Simulation summary

dititanium nitride (Ti₂N) (P4₂/mnm, tetragonal), S diffusing interstitially, in its equilibrium configuration S kicks out a host N atom and occupies its site / r2SCAN+rVV10 on rescaled r2SCAN geometries (remark: not checked against measurements; the lowest interstitial has a host atom off its site, which may take a high barrier to reach; in the undisturbed crystal it would dissolve less, bind to vacancies more strongly and perhaps move faster; reaching this path from the most stable site may cost more) / E_m along [001] (no ZPE): 0.63 eV / energy barrier for [001] diffusion with zero-point vibrational energy from r2SCAN: 0.61 eV